DFT results

W2Ru5Ni (space group Amm2), +1% biaxial strain in the (001) plane / PET-MAD-S 1.6 (machine-learned potential) / volume 13.8 Å³/atom
Fe₅CoPd₂Ni₂ (space group #123), ε_biax = +1% in the (001) plane / GGA-PBEsol / lattice constant a 2.623 Å / lattice constant c 17.24 Å / density 9.354 g/cm³ / mean distance to the nearest neighbour 2.506 Å / shortest distance from Fe to its first shell of neighbours 2.422 Å / longest distance from Fe to its first shell of neighbours 2.647 Å
Na₂ScCrO₄ (space group #10) / SCAN+rVV10 / formation energy -2.79 eV/atom
Mg₂Y₃In (space group #164) / GGA-PBEsol (remark: without LO-TO splitting) / highest zone-center phonon 232 cm-1
CrV2CN2 (space group Fmmm) / GGA-PBEsol / longest distance from V to its first shell of neighbours 2.196 Å
SrCaF₄ (space group #63) / GGA-PBEsol / volume 17.5 Å³/atom
WReSeTe₃ (space group #156) / vdW-DF-cx / volume 23.5 Å³/atom
Rb₂CdGeSe₄ (space group #82), lattice fixed to that of K₂CdGeSe₄ / r²SCAN / onset of strong absorption (10 per μm) 2.751 eV / reflectance at 589 nm 19.94 % / refractive index at 589 nm 2.614 / extinction coefficient at 589 nm 0.021 / refractive index at 193 nm 1.920 / extinction coefficient at 193 nm 1.357
CaPbSn₂O₆ (space group #123) / SevenNet-l3i5 (machine-learned potential) / bulk modulus 145 GPa
CoPtSi (space group #129), uniaxial strain ∥ [001]: -1.5% / r²SCAN / lattice constant a 3.597 Å / lattice constant c 5.817 Å / density 12.45 g/cm³ / mean distance to the nearest neighbour 2.285 Å / shortest distance from Si to its first shell of neighbours 2.253 Å / longest distance from Si to its first shell of neighbours 2.653 Å
SrAuAl₂Ge (space group #107) / mBEEF / density of states within about 0.2 eV of the Fermi level 0.251 states/eV per atom
BeCdHgTe₃ (space group #8) / GGA-PBEsol / lowest optical phonon at the zone centre (negative if imaginary) 29.67 cm⁻¹